Computed values

Task: estimate the ωB97M-V//ωB97X-D3(BJ) result for the gas-phase oxidative addition Ru(CO)4 + Si2H6 → Ru(SiH3)2(CO)4.
Answer: transmission coefficient κ (Eckart tunneling, highest TS, 100 °C) 1, transmission coefficient κ (Eckart tunneling, highest TS, 200 °C) 1, transmission coefficient κ (Eckart tunneling, highest TS, 300 °C) 1 and transmission coefficient κ (Eckart tunneling, highest TS, 400 °C) 1